| Crystal | Symmetry | System | Functional | Remark | Result |
|---|---|---|---|---|---|
| tetragonal TiPdNi2Ge2 | P4mm | - | DFT (PBEsol) | - | E_f -0.51 eV atom⁻¹ |
| Na2ThAs2 | P-3m1 | - | vdW-DF-cx | - | theoretical bandgap energy 1.25 eV |
| InAlSb2 | P3m1 | -1.5% biaxial strain in the (0001) plane | r²SCAN+rVV10 | - | total energy per atom referenced to zero strain 5.240 meV/atom; ⟨σ∥⟩ (tension positive) -1.765 GPa |
| rhombohedral Sc2AlGaN4 | R3m | - | DFT (PBEsol) | - | electron effective mass m* 0.37 m_e |
| monoclinic Ca2CN2Cl2 | C2/m | - | N12 | - | direction-averaged hole mass mh (harmonic mean) 1.699 m_e; polycrystalline shear modulus in the Voigt-Reuss-Hill approximation 24.33 GPa; polycrystalline Young's modulus (Hill) 63.27 GPa; Poisson's ratio (Hill) 0.300; aggregate compressional wave velocity VP 5.793 km s⁻¹ |
| tetragonal CuZn2BS4 | I-4 | - | r2SCAN meta-GGA | - | direction-averaged hole mass mh (harmonic mean) 0.551 m_e; maximum phonon frequency at Γ (simulation cell) 617.8 1/cm |
| PbZn3S2Te2 | R3m | - | DFT (PBEsol) | without LO-TO splitting | highest-frequency Γ mode without LO–TO splitting 305 1/cm |
| monoclinic CaPbC4N4S4 | C2 | - | DSH | - | theoretical Eg^dir 4.901 eV |
| orthorhombic Ca3VN3 | Cmcm | - | r2SCAN meta-GGA | - | lowest q = 0 optical phonon frequency ν_opt (minus sign if imaginary) 62.42 1/cm; average κL at 300 K 8.359 W m⁻¹ K⁻¹; isotopically pure lattice thermal conductivity κ_pure at 300 K, averaged over x, y and z 8.438 W m⁻¹ K⁻¹ |
| orthorhombic Ba2SrNa | Cmm2 | on the lattice of Ba2SrCa | DFT (PBEsol) | doubtful | Fermi velocity averaged over the Fermi surface 2.814 10⁵ m/s |
| monoclinic Li2LuBiTe4 | P2/m | - | PET-OMAD-S (machine-learned potential) | - | E_f -0.79 eV atom⁻¹ |
| tetragonal Ru4Zn2GaGe | P4/mmm | - | r2SCAN meta-GGA | - | average DOS within approximately ±0.2 eV of the Fermi level 1.034 states/eV per atom |